Relaxed structures from a DFT study of interstitial H in amorphous In-Si-Zn oxide (In:Si:Zn = 3:1:2)

They can include metastable forms and reference structures, such as a clean host or a free molecule. Learned potentials proposed many of the starting structures, and made any amorphous part.

A periodic cell (HIn30O85Si10Zn20, charge +1), relaxed in HSE06:
146
Lattice="12.1885 0 0 0 12.1885 0 0 0 12.1885" pbc="T T T"
O 2.555 11.211 0.001
O 12.169 1.429 0.138
O 6.403 5.806 0.095
Si 3.398 0.36 0.234
In 3.255 9.219 0.247
O 5.421 3.204 0.304
O 3.797 6.912 0.495
O 7.138 11.156 1.082
O 2.42 3.814 1.179
In 1.991 6.058 1.207
O 10.411 6.794 1.201
O 11.333 3.448 1.255
O 1.527 8.248 1.285
Zn 9.205 11.124 1.269
Zn 0.976 2.442 1.476
In 11.604 8.759 1.498
O 11.974 10.982 1.503
O 6.883 7.972 1.578
O 3.494 0.897 1.793
In 5.312 6.595 1.883
In 9.802 4.612 1.977
In 4.231 2.973 2.06
Zn 6.772 0.577 2.167
O 3.994 9.862 2.236
Zn 8.693 7.602 2.251
O 9.632 9.378 2.271
In 6.081 9.799 2.286
O 8.827 0.49 2.445
O 0.847 1.021 2.82
O 5.915 2.103 2.864
O 8.555 3.117 2.864
Si 0.384 11.641 2.855
O 5.14 4.849 2.97
O 8.444 5.81 3.019
O 1.61 5.958 3.232
In 2.242 8.733 3.184
O 3.877 7.282 3.323
O 1.73 10.82 3.275
In 3.662 11.687 3.425
Si 9.087 1.682 3.471
O 11.971 8.265 3.597
O 5.781 11.549 3.594
In 6.789 3.798 3.748
O 10.624 2.036 3.854
O 3.148 3.345 3.959
O 10.948 4.768 3.97
O 11.483 11.369 4.051
O 6.328 8.777 4.198
Zn 1.739 1.831 4.325
In 10.314 9.566 4.28
In 3.359 5.491 4.502
H 3.833 3.057 4.577
Si 11.105 3.299 4.742
In 0.264 6.465 4.747
O 8.243 1.4 4.84
O 8.806 7.955 4.798
Zn 4.666 8.194 4.908
In 9.217 5.898 4.961
O 3.075 9.358 5.044
O 3.113 0.724 5.056
O 0.456 3.02 5.115
O 8.207 10.373 5.07
Si 7.548 8.9 5.263
In 6.844 12.043 5.334
O 5.792 3.198 5.541
O 7.573 4.875 5.59
O 4.508 6.61 5.919
Zn 11.957 11.484 5.936
O 10.121 3.451 6.022
O 1.748 5.499 5.976
O 10.837 6.394 6.224
O 0.975 8.128 6.181
Zn 4.526 1.91 6.329
O 10.751 9.801 6.296
Si 2.127 9.268 6.376
O 1.421 10.723 6.641
O 5.19 0.178 6.674
Si 6.743 3.934 6.671
O 6.933 8.573 6.745
O 3.486 3.443 6.817
O 10.834 0.489 6.928
In 9.085 1.732 6.911
In 1.464 3.501 6.917
Zn 2.802 12.184 6.901
Zn 9.587 11.079 7.197
O 7.875 12.115 7.157
O 7.503 2.836 7.517
Zn 10.588 4.779 7.458
Zn 2.209 6.743 7.52
In 11.332 8.122 7.512
O 1.493 1.452 7.582
O 3.068 8.778 7.591
In 5.455 6.862 7.709
O 5.948 4.837 7.757
O 12.035 3.731 8.131
Zn 6.226 12.186 8.312
Zn 11.72 1.517 8.469
O 0.574 6.659 8.641
O 9.468 8.23 8.594
In 4.139 4.079 8.694
O 3.692 6.217 8.712
In 7.526 9.365 8.679
O 9.267 4.997 8.79
O 2.854 11.523 8.824
Zn 0.97 10.884 8.891
O 9.738 1.889 8.989
O 9.201 10.836 9.049
O 12.048 9.357 9.071
Zn 3.777 9.819 9.135
O 5.702 10.41 9.132
O 4.489 2.013 9.18
Zn 8.582 6.644 9.243
O 6.691 7.403 9.316
In 2.345 1.308 9.538
O 2.176 3.575 9.644
O 0.335 0.243 9.871
In 0.398 4.84 9.877
O 7.091 0.442 10.183
In 9.122 3.567 10.24
In 9.201 0.374 10.297
In 0.703 7.863 10.416
In 10.024 9.434 10.413
O 2.738 8.583 10.481
O 6.975 3.673 10.594
O 4.519 4.748 10.745
Zn 3.477 6.625 10.655
In 5.729 1.861 10.789
O 11.355 3.427 10.75
O 11.288 6.303 10.841
O 7.84 9.533 10.833
O 8.914 7.274 11.2
O 1.677 5.91 11.315
In 6.302 10.897 11.256
Zn 2.839 3.695 11.467
In 6.848 7.802 11.538
O 2.815 1.623 11.57
Si 5.919 4.464 11.555
O 11.611 8.956 11.654
O 10.053 11.277 11.685
O 9.53 2.014 11.774
Si 10.046 6.308 11.845
Zn 12.048 11.768 11.795
O 4.95 0.221 11.898
O 5.282 9.201 11.907
Si 11.052 2.559 12.076
O 9.335 4.858 12.072

A periodic cell (HIn30O85Si10Zn20, charge -1), relaxed in r2SCAN:
146
Lattice="12.1885 0 0 0 12.1885 0 0 0 12.1885" pbc="T T T"
O 9.463 4.878 0.022
O 12.184 1.29 0.079
O 4.876 3.467 0.089
O 2.549 11.152 0.074
Si 3.373 0.315 0.31
O 6.37 5.833 0.305
In 3.235 9.139 0.304
O 3.674 6.905 0.569
O 10.191 7.173 0.991
O 7.19 11.208 1.045
O 2.306 3.822 1.236
In 1.768 6.058 1.205
O 1.44 8.341 1.292
Zn 9.278 11.18 1.311
O 11.274 3.147 1.38
In 11.534 8.793 1.443
Zn 0.959 2.399 1.465
O 6.964 8.104 1.472
O 11.828 11.017 1.577
O 3.472 0.878 1.855
In 5.251 6.728 2
Zn 6.806 0.622 2.1
In 10.261 4.786 2.08
In 4.147 3.024 2.186
Zn 8.672 7.672 2.214
O 0.045 5.739 2.316
O 4.043 9.783 2.283
In 6.152 9.854 2.276
O 9.626 9.463 2.38
O 8.822 0.511 2.497
O 6.061 2.278 2.494
O 0.768 1.042 2.82
O 8.725 3.203 2.906
Si 0.316 11.678 2.895
O 5.103 4.848 3.039
O 8.719 5.909 3.033
O 1.695 10.864 3.222
In 1.897 8.805 3.311
O 2.335 6.637 3.369
In 3.68 11.582 3.428
Si 9.051 1.721 3.52
H 3.316 6.718 3.461
In 6.905 3.905 3.582
O 5.827 11.662 3.569
O 12.004 8.259 3.692
O 3.181 3.114 4.044
O 10.566 1.859 4.067
O 10.936 4.562 4.216
O 6.424 8.959 4.221
O 11.542 11.375 4.18
Zn 1.774 1.798 4.269
In 10.363 9.58 4.347
In 0.337 6.145 4.402
Zn 4.756 7.975 4.354
O 8.094 1.502 4.846
O 3.207 9.255 4.924
O 3.064 0.573 5.035
Si 11.079 3.098 4.952
In 9.299 5.956 5.023
O 8.844 8.018 4.962
In 3.803 4.82 5.076
O 0.428 2.763 5.263
Si 7.583 8.986 5.35
O 8.3 10.46 5.262
O 5.7 3.43 5.399
In 6.801 12.079 5.386
O 7.661 4.867 5.543
Zn 4.367 1.986 5.748
O 4.543 6.64 5.699
O 1.684 5.278 5.816
Zn 12.115 11.452 6.073
O 10.961 6.342 6.229
O 10.15 3.328 6.258
O 10.881 9.809 6.345
O 1.298 8.071 6.377
Si 2.465 9.212 6.405
Si 6.697 4.044 6.6
O 5.105 0.382 6.658
O 1.673 10.651 6.663
O 3.519 3.494 6.821
O 6.871 8.661 6.773
O 10.846 0.458 6.963
In 8.975 1.752 7.011
In 1.46 3.388 6.962
Zn 3.041 12.155 6.975
Zn 9.566 11.087 7.118
O 7.782 12.184 7.242
Zn 1.968 6.499 7.379
O 7.305 2.863 7.468
Zn 10.662 4.791 7.548
In 11.385 8.069 7.461
O 3.64 8.92 7.498
O 1.626 1.385 7.61
O 5.9 5.034 7.608
In 5.192 7.133 7.627
O 12.072 3.641 8.248
Zn 6.08 0.274 8.364
Zn 11.678 1.47 8.503
O 3.477 6.183 8.52
O 9.457 8.223 8.539
O 0.444 6.556 8.623
In 4.238 4.111 8.711
In 7.495 9.452 8.668
O 9.241 4.976 8.807
Zn 1.053 10.845 8.854
O 2.921 11.507 8.932
O 9.699 1.944 9.029
O 12.105 9.33 9.001
O 9.223 10.87 8.995
Zn 8.417 6.64 9.054
O 5.738 10.592 9.145
O 6.565 7.509 9.235
O 4.58 2.024 9.261
Zn 3.887 9.841 9.264
In 2.369 1.285 9.586
O 0.326 0.185 9.817
O 2.299 3.579 9.767
In 0.417 4.809 9.964
O 7.089 0.531 10.249
In 9.182 0.376 10.299
In 10.05 9.449 10.326
In 9.147 3.623 10.372
O 4.879 5.223 10.435
In 0.701 7.864 10.385
O 2.766 8.567 10.437
Zn 3.459 6.636 10.589
O 7.876 9.525 10.818
O 11.368 3.415 10.876
O 7.009 3.66 10.904
O 11.253 6.39 10.858
In 5.729 1.907 10.961
O 8.711 7.061 10.992
O 1.659 5.987 11.242
In 6.333 10.927 11.255
In 6.786 7.797 11.495
O 2.744 1.544 11.633
Zn 2.87 3.573 11.595
Si 5.862 4.629 11.572
O 11.715 9.185 11.579
O 10.021 11.263 11.68
O 9.507 1.955 11.787
Si 9.938 6.367 11.778
O 5.224 9.223 11.782
Zn 12.046 11.612 11.756
O 4.939 0.224 11.978
Si 11.044 2.419 12.127

A periodic cell (HIn30O85Si10Zn20, charge -1), relaxed in HSE06:
146
Lattice="12.1885 0 0 0 12.1885 0 0 0 12.1885" pbc="T T T"
O 9.486 4.891 0.038
O 12.175 1.324 0.06
O 4.892 3.446 0.098
O 2.608 11.139 0.062
Si 3.404 0.31 0.297
O 6.339 5.837 0.302
In 3.245 9.128 0.307
O 3.656 6.902 0.578
O 10.212 7.215 0.955
O 7.172 11.177 1.065
O 2.307 3.818 1.227
In 1.761 6.065 1.2
O 1.438 8.355 1.298
Zn 9.252 11.185 1.31
O 11.257 3.152 1.379
In 11.547 8.822 1.418
Zn 0.94 2.404 1.464
O 6.968 8.104 1.474
O 11.869 11.024 1.559
O 3.485 0.878 1.839
In 5.236 6.721 2.012
Zn 6.788 0.599 2.121
In 10.278 4.799 2.082
In 4.139 3.031 2.188
Zn 8.697 7.695 2.184
O 0.053 5.732 2.31
O 4.054 9.806 2.272
In 6.146 9.827 2.305
O 9.662 9.481 2.38
O 8.806 0.546 2.473
O 6.024 2.247 2.529
O 0.783 1.037 2.82
O 8.7 3.23 2.928
Si 0.336 11.674 2.888
O 5.115 4.828 3.04
O 8.814 5.962 3.033
O 1.712 10.865 3.228
In 1.894 8.808 3.31
O 2.317 6.648 3.36
In 3.689 11.597 3.404
Si 9.037 1.74 3.511
H 3.29 6.699 3.451
In 6.866 3.844 3.614
O 5.826 11.641 3.589
O 12.018 8.246 3.697
O 3.17 3.139 4.035
O 10.554 1.87 4.052
O 10.956 4.561 4.225
O 6.432 8.948 4.243
O 11.554 11.354 4.161
Zn 1.788 1.8 4.269
In 10.384 9.554 4.345
In 0.339 6.137 4.387
Zn 4.763 7.95 4.369
O 8.083 1.504 4.831
Si 11.08 3.095 4.947
O 3.193 9.22 4.924
O 3.094 0.579 5.021
In 9.292 5.968 5.022
O 8.853 8.032 4.977
In 3.797 4.814 5.087
O 0.421 2.739 5.267
O 8.293 10.467 5.273
O 5.696 3.431 5.425
Si 7.592 8.993 5.365
In 6.81 12.082 5.384
O 7.651 4.881 5.535
O 4.537 6.618 5.72
Zn 4.372 1.983 5.782
O 1.671 5.275 5.806
Zn 12.104 11.437 6.059
O 10.938 6.346 6.238
O 10.154 3.319 6.251
O 10.876 9.797 6.338
O 1.289 8.075 6.397
Si 2.462 9.203 6.405
Si 6.704 4.059 6.607
O 5.123 0.373 6.662
O 1.679 10.646 6.653
O 3.501 3.504 6.825
O 6.89 8.664 6.788
O 10.847 0.45 6.964
In 8.983 1.762 7.016
In 1.449 3.382 6.952
Zn 3.042 12.142 6.965
Zn 9.563 11.087 7.117
O 7.799 0.021 7.224
Zn 1.961 6.497 7.376
O 7.333 2.889 7.462
Zn 10.658 4.785 7.546
In 11.382 8.067 7.465
O 3.638 8.915 7.495
O 1.648 1.393 7.61
O 5.895 5.029 7.62
In 5.188 7.117 7.637
O 12.083 3.651 8.244
Zn 6.115 0.21 8.354
Zn 11.677 1.466 8.501
O 3.476 6.182 8.522
O 0.445 6.558 8.627
O 9.466 8.225 8.564
In 4.216 4.12 8.714
In 7.492 9.417 8.692
O 9.24 4.968 8.812
Zn 1.058 10.848 8.854
O 2.927 11.509 8.926
O 9.699 1.94 9.032
O 12.106 9.331 8.991
O 9.197 10.869 8.995
Zn 8.426 6.636 9.069
O 6.555 7.497 9.234
O 5.752 10.57 9.16
O 4.557 2.062 9.275
Zn 3.883 9.836 9.264
In 2.38 1.286 9.576
O 0.338 0.192 9.812
O 2.282 3.588 9.777
In 0.418 4.818 9.961
In 9.167 0.383 10.29
O 7.084 0.518 10.251
In 10.051 9.471 10.315
In 9.146 3.636 10.376
In 0.688 7.869 10.376
O 2.748 8.565 10.447
O 4.847 5.199 10.452
Zn 3.435 6.632 10.6
O 11.231 6.405 10.824
O 7.881 9.512 10.828
In 5.737 1.912 10.933
O 11.357 3.444 10.875
O 7.005 3.667 10.906
O 8.678 7.026 11.006
O 1.625 6.007 11.25
In 6.336 10.912 11.269
In 6.785 7.794 11.511
O 2.756 1.521 11.614
Zn 2.889 3.543 11.594
Si 5.849 4.622 11.577
O 11.702 9.192 11.557
O 10.007 11.285 11.672
Zn 12.023 11.651 11.746
O 9.503 1.975 11.768
Si 9.94 6.377 11.771
O 5.222 9.206 11.756
O 4.971 0.242 11.973
Si 11.032 2.446 12.119

A periodic cell (HIn30O85Si10Zn20, charge -1), relaxed in r2SCAN:
146
Lattice="12.1885 0 0 0 12.1885 0 0 0 12.1885" pbc="T T T"
O 12.138 1.308 0.135
Si 3.23 0.308 0.203
In 3.209 9.2 0.215
O 5.398 3.247 0.42
O 3.823 6.842 0.406
O 10.445 6.914 1.107
O 7.109 11.079 1.126
O 2.253 3.751 1.188
O 1.521 8.146 1.248
O 11.332 3.345 1.286
In 2.108 5.96 1.255
Zn 9.191 11.135 1.288
O 6.935 7.995 1.411
Zn 0.939 2.296 1.515
In 11.616 8.743 1.49
O 11.869 10.925 1.559
O 3.293 0.887 1.744
O 4.129 10.355 1.723
In 5.372 6.491 1.833
In 9.919 4.627 2.032
Zn 8.715 7.695 2.142
Zn 6.7 0.468 2.233
In 4.004 2.89 2.151
In 5.987 9.663 2.343
O 8.755 0.535 2.44
O 9.653 9.416 2.352
H 6.903 5.503 2.706
O 0.805 0.897 2.842
O 5.804 2.023 2.887
O 8.533 3.2 2.901
O 4.55 4.857 2.906
O 4.32 7.993 2.864
Si 0.393 11.513 2.888
O 8.955 6.068 3.106
O 1.734 10.607 3.138
In 2.192 8.498 3.249
In 3.625 11.601 3.333
In 6.581 3.888 3.431
O 1.986 6.27 3.386
Si 9.014 1.727 3.481
O 12.019 8.17 3.65
O 5.768 11.451 3.672
O 10.57 2.025 3.853
O 11.22 4.683 3.958
O 3.156 2.966 4.109
O 6.55 8.698 4.204
O 11.589 11.292 4.17
Zn 1.692 1.687 4.369
In 10.407 9.516 4.353
Zn 4.792 8.04 4.735
Si 11.134 3.238 4.77
In 3.48 4.942 4.848
In 0.349 6.348 4.758
O 8.19 1.407 4.854
O 2.983 0.427 4.991
O 3.175 9.252 4.997
In 9.297 5.967 5.086
O 8.961 8.055 5.122
O 0.398 2.779 5.266
O 8.245 10.455 5.301
O 5.845 3.648 5.371
Si 7.62 8.944 5.391
In 6.768 12.076 5.411
Zn 4.385 2.098 5.588
O 4.442 6.55 5.804
O 10.057 3.526 5.968
O 1.659 5.282 6.026
O 7.65 5.407 6.049
Zn 12.094 11.478 6.075
O 10.972 6.346 6.291
O 1.227 8.007 6.342
Si 2.376 9.188 6.43
O 10.874 9.843 6.364
O 5.073 0.516 6.564
O 3.531 3.506 6.727
Si 6.754 4.21 6.657
O 1.59 10.609 6.714
O 6.815 8.666 6.786
O 10.797 0.511 6.902
In 8.997 1.79 6.922
Zn 3.056 12.134 6.914
In 1.482 3.329 7.013
Zn 9.518 11.122 7.106
O 7.731 0.052 7.274
O 7.425 2.977 7.401
O 1.617 1.294 7.515
Zn 10.586 4.727 7.495
Zn 2.098 6.547 7.516
In 11.343 8.11 7.507
O 3.493 8.816 7.563
In 5.275 7.013 7.67
O 5.855 4.951 7.802
O 11.966 3.561 8.157
Zn 5.974 0.345 8.34
Zn 11.619 1.466 8.508
O 9.44 8.251 8.537
In 4.209 3.966 8.658
O 3.587 6.163 8.692
O 0.513 6.562 8.668
In 7.478 9.517 8.651
Zn 1.041 10.821 8.846
O 9.34 5.026 8.887
O 2.922 11.452 8.894
O 9.643 1.91 9.002
O 9.235 10.874 8.996
Zn 8.486 6.662 9.087
O 12.07 9.325 9.056
O 5.727 10.643 9.079
O 4.622 1.869 9.187
O 6.647 7.463 9.243
Zn 3.914 9.802 9.262
In 2.341 1.218 9.515
O 2.19 3.475 9.489
O 0.314 0.2 9.79
In 0.365 4.76 9.868
In 9.166 0.357 10.328
In 9.08 3.566 10.309
O 7.093 0.486 10.398
In 0.657 7.832 10.417
In 10.006 9.437 10.38
O 2.649 8.516 10.462
O 6.944 3.621 10.625
Zn 3.44 6.572 10.623
O 4.473 4.625 10.713
O 11.352 3.361 10.787
O 7.833 9.566 10.802
O 11.343 6.285 10.876
In 5.653 1.821 10.978
O 8.92 7.268 11.1
O 1.732 5.654 11.329
In 6.268 10.897 11.302
Zn 2.706 3.719 11.423
In 6.81 7.801 11.419
O 2.779 1.646 11.528
O 5.13 9.137 11.474
Si 5.873 4.43 11.551
O 11.649 9.057 11.631
O 10.054 11.257 11.7
O 9.503 1.992 11.813
Si 10.039 6.335 11.807
Zn 12.159 11.615 11.79
O 4.783 0.121 11.885
Si 11.046 2.469 12.101
O 9.357 4.886 12.127
O 2.251 11.248 12.065
O 6.389 5.807 12.169

A periodic cell (HIn30O85Si10Zn20, charge -1), relaxed in HSE06:
146
Lattice="12.1885 0 0 0 12.1885 0 0 0 12.1885" pbc="T T T"
O 6.388 5.796 0.003
O 12.146 1.329 0.112
Si 3.263 0.308 0.2
In 3.223 9.204 0.215
O 5.386 3.237 0.41
O 3.823 6.82 0.425
O 10.467 6.932 1.105
O 7.107 11.057 1.143
O 2.271 3.742 1.203
O 1.528 8.149 1.232
O 11.334 3.343 1.282
In 2.111 5.953 1.25
Zn 9.177 11.133 1.281
Zn 0.936 2.297 1.506
O 6.934 7.975 1.455
In 11.631 8.75 1.459
O 11.898 10.923 1.522
O 3.309 0.888 1.74
In 5.361 6.488 1.85
O 4.124 10.318 1.764
In 9.924 4.609 2.039
Zn 8.739 7.688 2.134
Zn 6.705 0.464 2.247
In 4.012 2.895 2.161
O 9.675 9.417 2.336
O 8.758 0.549 2.43
In 5.984 9.657 2.356
H 6.919 5.492 2.736
O 0.81 0.888 2.833
O 5.811 2.043 2.873
O 8.543 3.198 2.916
O 4.56 4.858 2.927
O 4.307 7.961 2.895
Si 0.4 11.505 2.863
O 8.992 6.061 3.107
O 1.733 10.601 3.127
In 2.196 8.491 3.222
In 3.618 11.607 3.32
In 6.588 3.881 3.435
O 1.963 6.269 3.366
Si 9.024 1.724 3.484
O 12.015 8.155 3.62
O 5.758 11.476 3.674
O 10.577 2.023 3.859
O 11.236 4.675 3.957
O 3.17 2.982 4.118
O 11.572 11.269 4.121
O 6.491 8.757 4.25
In 10.429 9.474 4.322
Zn 1.696 1.703 4.351
Si 11.14 3.241 4.771
In 3.469 4.964 4.842
In 0.34 6.348 4.751
Zn 4.749 8.056 4.772
O 8.203 1.388 4.851
O 2.971 0.427 4.969
O 3.111 9.231 4.998
In 9.266 6.001 5.087
O 8.916 8.079 5.069
O 0.405 2.787 5.267
O 5.905 3.622 5.383
Si 7.59 8.959 5.412
O 8.193 10.469 5.37
In 6.75 12.097 5.416
Zn 4.39 2.123 5.593
O 4.465 6.538 5.828
O 10.07 3.513 5.971
O 1.674 5.321 6.021
Zn 12.025 11.469 6.026
O 7.66 5.429 6.099
O 10.944 6.358 6.273
O 1.132 8.024 6.305
O 10.827 9.824 6.329
Si 2.277 9.201 6.405
O 5.055 0.524 6.552
O 3.528 3.527 6.73
Si 6.791 4.194 6.668
O 1.522 10.635 6.68
O 6.825 8.62 6.816
O 10.773 0.492 6.907
In 9.011 1.774 6.919
Zn 3.013 12.159 6.886
In 1.484 3.362 7.003
Zn 9.465 11.106 7.089
O 7.701 0.092 7.279
O 7.495 2.995 7.418
O 1.605 1.337 7.532
Zn 10.577 4.723 7.487
Zn 2.14 6.612 7.517
In 11.333 8.118 7.494
O 3.337 8.8 7.565
In 5.349 6.923 7.678
O 5.87 4.889 7.819
O 11.991 3.601 8.157
Zn 5.948 0.326 8.335
Zn 11.636 1.478 8.488
O 9.459 8.247 8.554
In 4.202 3.95 8.666
O 3.632 6.167 8.692
O 0.553 6.582 8.677
In 7.449 9.481 8.681
Zn 1.017 10.853 8.804
O 2.906 11.476 8.848
O 9.364 5.024 8.909
O 9.664 1.902 9.005
O 12.068 9.338 9.026
O 9.183 10.856 8.984
Zn 8.52 6.663 9.128
O 5.702 10.61 9.095
O 4.641 1.865 9.199
Zn 3.865 9.808 9.198
O 6.659 7.437 9.268
In 2.341 1.224 9.516
O 2.206 3.472 9.496
O 0.321 0.209 9.786
In 0.387 4.781 9.87
In 9.151 0.357 10.302
In 9.101 3.565 10.308
O 7.093 0.459 10.422
In 0.657 7.873 10.387
In 9.992 9.445 10.365
O 2.657 8.512 10.477
Zn 3.439 6.562 10.629
O 6.97 3.61 10.659
O 4.499 4.619 10.705
O 11.367 3.388 10.785
O 7.827 9.543 10.812
O 11.37 6.307 10.881
In 5.676 1.819 10.977
O 8.928 7.256 11.121
O 1.753 5.617 11.343
In 6.268 10.878 11.32
Zn 2.732 3.711 11.432
O 2.8 1.63 11.517
In 6.824 7.785 11.457
Si 5.882 4.421 11.56
O 5.168 9.116 11.558
O 11.631 9.062 11.602
O 10.033 11.267 11.674
O 9.519 2.002 11.79
Si 10.069 6.34 11.815
Zn 12.117 11.643 11.767
O 4.822 0.132 11.91
Si 11.053 2.487 12.086
O 9.396 4.891 12.141
O 2.316 11.235 12.054

A periodic cell (HIn30O85Si10Zn20, charge -1), relaxed in r2SCAN:
146
Lattice="12.1885 0 0 0 12.1885 0 0 0 12.1885" pbc="T T T"
O 12.142 1.289 0.055
O 6.388 5.763 0.185
Si 3.386 0.259 0.268
In 3.275 9.102 0.297
O 5.358 3.142 0.355
O 3.671 6.836 0.635
O 11.426 6.467 1.016
In 1.607 6.078 1.097
O 7.11 11.084 1.122
O 2.25 3.777 1.179
O 11.364 3.263 1.281
O 1.556 8.292 1.34
Zn 9.184 11.19 1.302
Zn 0.967 2.276 1.435
In 11.672 8.773 1.482
O 11.969 10.967 1.502
O 6.793 7.946 1.631
O 3.47 0.724 1.844
Zn 8.706 7.756 1.934
In 5.23 6.561 2.033
In 4.051 2.809 2.101
In 10.134 4.68 2.058
Zn 6.687 0.514 2.156
O 9.678 9.45 2.194
O 4.003 9.627 2.318
O 8.721 0.661 2.352
In 6.101 9.755 2.444
O 0.879 0.923 2.81
O 4.83 4.674 2.78
O 5.836 2.011 2.924
O 8.571 3.345 2.882
Si 0.396 11.554 2.87
O 9.411 6.34 2.977
O 1.605 6.176 3.184
In 2.312 8.473 3.303
O 1.683 10.642 3.301
Si 9.009 1.825 3.42
In 3.59 11.483 3.499
In 6.627 3.78 3.6
O 11.914 8.285 3.597
O 5.696 11.539 3.603
O 10.572 2.016 3.807
O 4.03 7.052 3.824
O 11.305 4.608 3.934
O 6.943 5.891 3.905
O 3.157 3.064 4.05
O 11.464 11.377 4.052
In 10.289 9.584 4.245
Zn 1.752 1.73 4.327
In 3.138 5.137 4.284
O 6.224 8.822 4.37
H 6.282 6.071 4.59
In 0.103 6.455 4.686
O 8.171 10.625 4.661
O 8.146 1.574 4.79
Si 11.148 3.205 4.751
In 8.89 6.155 4.952
O 8.756 8.211 5.002
O 3.055 0.548 5.083
O 3.11 9.284 5.145
In 6.797 0.002 5.307
O 0.404 2.719 5.268
Si 7.528 9.243 5.252
Zn 4.73 8.038 5.393
O 6.015 3.687 5.584
Zn 4.423 2.217 5.745
O 10.059 3.464 5.938
O 1.706 5.482 5.878
Zn 11.914 11.524 5.933
O 0.887 8.138 6.124
O 10.705 6.406 6.155
O 10.671 9.866 6.303
Si 2.033 9.275 6.394
O 5.208 0.588 6.601
O 7.827 5.487 6.603
O 1.371 10.758 6.633
O 3.494 3.547 6.797
O 7.021 9.382 6.758
O 10.796 0.531 6.922
In 9.043 1.808 6.923
In 1.466 3.477 6.917
Si 6.835 4.192 6.926
Zn 2.901 0.069 6.953
O 7.862 0.016 7.141
Zn 9.532 11.127 7.225
Zn 10.496 4.788 7.358
Zn 2.082 6.718 7.466
In 11.189 8.109 7.467
O 1.516 1.457 7.642
O 7.519 2.953 7.643
In 5.218 6.908 7.677
O 2.837 8.774 7.704
O 5.818 4.874 7.996
O 11.977 3.737 8.065
Zn 6.132 0.079 8.263
Zn 11.712 1.521 8.445
O 0.472 6.656 8.522
Zn 8.286 6.455 8.617
O 9.359 8.117 8.646
O 3.498 6.133 8.705
In 7.49 9.374 8.736
In 4.06 3.995 8.758
Zn 0.93 10.876 8.752
O 2.854 11.503 8.81
O 9.415 5.017 8.908
O 9.752 1.918 9.005
O 11.974 9.361 8.988
O 9.203 10.802 9.077
Zn 3.754 9.794 9.186
O 5.644 10.497 9.159
O 4.439 1.955 9.298
O 6.658 7.359 9.295
In 2.295 1.25 9.618
O 2.099 3.524 9.701
O 0.292 0.17 9.828
In 0.292 4.881 9.786
O 7.097 0.407 10.212
In 9.211 0.368 10.281
In 9.122 3.61 10.323
In 0.711 7.916 10.287
O 2.766 8.523 10.485
In 10.014 9.367 10.467
O 11.141 6.512 10.575
O 6.959 3.68 10.685
Zn 3.441 6.577 10.69
O 11.385 3.441 10.799
O 4.46 4.758 10.823
In 5.748 1.821 10.855
O 7.841 9.424 10.855
O 1.575 5.947 11.196
In 6.283 10.833 11.279
Zn 2.739 3.672 11.511
Si 5.856 4.434 11.638
In 6.889 7.698 11.567
O 11.77 9.146 11.61
O 2.764 1.549 11.669
O 9.988 11.256 11.707
Zn 12.028 11.585 11.747
O 9.515 2.014 11.768
O 5.265 9.085 11.802
Si 10.328 6.361 11.943
O 4.952 0.169 11.953
Si 11.069 2.473 12.059
O 9.491 4.974 12.147
O 9.208 7.562 12.116
O 2.581 11.099 12.175
